DFT results

With RPBE, we obtain for a slab model of the (10$\bar{1}$0) surface of HfSi (hafnium monosilicide) (approx. thickness 13 Å, Pt instead of the outermost Si) a calculated band gap of 0.0 eV.
With GGA-PBE, we obtain for Al$_4$As$_3$Bi (P$\bar{4}$m2, no. 115) a lattice constant a of 4.170 Å, a lattice constant c of 11.82 Å, a density of 4.378 g/cm³, a mean distance to the nearest neighbour of 2.533 Å and a mean distance from As to its 4 nearest neighbours of 2.510 Å.
Calculations on the (110) surface of ordered PbS$_{0.5}$Se$_{0.5}$ (P4mm, no. 99) (18.4 Å thick) with vdW-DF-cx yield an electron affinity of 3.7 eV.
Calculations on HfMoAs$_4$ (Cm, no. 8) with r²SCAN (remark: doubtful: it includes the strain energy of another functional's geometry) yield an energy of formation of -0.5 eV per atom.
Calculations on Pd on the Cu site (Pd$_{Cu}$) in CoCu (P6$_3$/mmc, no. 194) (1 of 18 replaced) with GGA-PBEsol yield a density of states within about 0.4 eV of the Fermi level of 1.025 states/eV per atom, a spin polarisation near the Fermi level of -64.55 %, a net spin moment of the cell of 27.61 μB and a largest spin moment on one atom of 1.545 μB.
Calculations on ordered SnPb$_3$Se$_{2.5}$S$_{1.5}$ (Pm, no. 6) with PET-OMat-S (machine-learned potential) yield an energy of formation of -0.5 eV per atom.
Calculations on a neutral Nb vacancy (V$_{Nb}$) in TaNb$_2$Al$_9$ (Immm, no. 71) (36-atom supercell, referenced to the pure elements) with r²SCAN yield a defect formation energy of 2.8 eV.
With PBE+D3(BJ), we obtain for ordered Cd$_{0.25}$Zn$_{0.75}$Se$_{0.25}$S$_{0.25}$Te$_{0.5}$ (Cm, no. 8) a hole mass (harmonic mean over directions) of 0.202 m_e and an energy of mixing from CdZn3Se2Te2 and CdZn3S2Te2 in the Cmm2 structure of 0.313 meV/atom.
Calculations on Cd4S2SeTe (Pm) with HSE06@PBE yield a calculated band gap of 1.0 eV.
With HSE06@PBE, we obtain for the (110) surface of zinc-blende gallium nitride (F$\bar{4}$3m, no. 216) (6.4 Å thick) an electron affinity of 3.9 eV. Experimentally, GaN (P63mc) has an electron affinity of 4.1 eV.
Calculations on a neutral Ge vacancy in TiGeO4 (P-421m) (24-atom cell) with LAK yield a net spin moment of the cell of 3.999 μB and a largest spin moment on one atom of 0.876 μB.
With SevenNet-l3i5 (machine-learned potential), we obtain for ordered Al$_{0.5}$In$_{0.5}$P$_{0.25}$As$_{0.75}$ (Amm2, no. 38) a shear modulus (Hill average) of 28.91 GPa, a Young's modulus (Hill average) of 74.41 GPa, an energy of mixing from In4PAs3 and Al4PAs3 in the Amm2 structure of 6.500 meV/atom, a Poisson's ratio (Hill average) of 0.287, a Vickers hardness (empirical estimate) of 4.365 GPa and a longitudinal speed of sound in a polycrystal of 4.711 km/s.